Q: What does HSE06 with r2SCAN's spin-orbit shift give for monolayer HfSSe stacked on monolayer WS2?
A: The calculated bandgap of the bottom layer is 2.044 eV and the calculated bandgap of the top layer is 1.411 eV.

Task: estimate the HSE06 with r2SCAN's spin-orbit shift result for monolayer PtSe2 stacked on monolayer SnS.
Answer: calculated bandgap of the bottom layer 2.126 eV and calculated bandgap of the top layer 1.741 eV

Q: What does HSE06 with r2SCAN's spin-orbit shift give for monolayer Sb2Te2Se stacked on monolayer SnS2?
A: The calculated bandgap of the bottom layer is 2.457 eV and the calculated bandgap of the top layer is 0.762 eV.

Task: estimate the HSE06 with r2SCAN's spin-orbit shift result for monolayer MgAl2Se4 stacked on monolayer GeS.
Answer: calculated bandgap of the bottom layer 2.380 eV and calculated bandgap of the top layer 2.101 eV

Task: estimate the HSE06 with r2SCAN's spin-orbit shift result for monolayer BiOBr stacked on monolayer MoSi2N4.
Answer: calculated bandgap of the bottom layer 2.396 eV and calculated bandgap of the top layer 3.083 eV

Task: estimate the HSE06 with r2SCAN's spin-orbit shift result for monolayer PtTeS stacked on monolayer WSTe (remark: unreliable, as it has next to no gap).
Answer: calculated bandgap of the bottom layer 1.649 eV and calculated bandgap of the top layer 1.230 eV

Task: estimate the HSE06 with r2SCAN's spin-orbit shift result for monolayer MoTeSe stacked on monolayer Mo0.25W0.75S2.
Answer: calculated bandgap of the bottom layer 2.048 eV and calculated bandgap of the top layer 1.592 eV

Task: estimate the HSE06 with r2SCAN's spin-orbit shift result for GaSe on Sb2Te2Se.
Answer: calculated bandgap of the bottom layer 0.762 eV and calculated bandgap of the top layer 2.983 eV

Q: What does HSE06 with r2SCAN's spin-orbit shift give for WSeTe on Mo0.5W0.5Te2?
A: The calculated bandgap of the bottom layer is 1.286 eV and the calculated bandgap of the top layer is 1.493 eV.

Q: What does HSE06 with r2SCAN's spin-orbit shift give for monolayer GaS stacked on monolayer SbI3?
A: The calculated bandgap of the bottom layer is 2.416 eV and the calculated bandgap of the top layer is 3.297 eV.

Q: What does HSE06 with r2SCAN's spin-orbit shift give for monolayer SiH stacked on monolayer MoS2?
A: The calculated bandgap of the bottom layer is 2.074 eV and the calculated bandgap of the top layer is 2.907 eV.

Task: estimate the HSE06 with r2SCAN's spin-orbit shift result for WSSe on MoO3 (remark: unreliable, as it has next to no gap).
Answer: calculated bandgap of the bottom layer 3.037 eV and calculated bandgap of the top layer 1.904 eV

Task: estimate the HSE06 with r2SCAN's spin-orbit shift result for ZrSe2 on WTe2 (remark: unreliable, as it has next to no gap).
Answer: calculated bandgap of the bottom layer 1.139 eV and calculated bandgap of the top layer 1.075 eV

Task: estimate the HSE06 with r2SCAN's spin-orbit shift result for Mo0.25W0.75S2 on PtTeS.
Answer: calculated bandgap of the bottom layer 1.230 eV and calculated bandgap of the top layer 2.048 eV

Task: estimate the HSE06 with r2SCAN's spin-orbit shift result for monolayer SnS stacked on monolayer GaTe.
Answer: calculated bandgap of the bottom layer 2.105 eV and calculated bandgap of the top layer 2.126 eV

Q: What does HSE06 with r2SCAN's spin-orbit shift give for monolayer MoSTe stacked on monolayer ZrS2 (remark: unreliable, as it has next to no gap)?
A: The calculated bandgap of the bottom layer is 1.981 eV and the calculated bandgap of the top layer is 1.490 eV.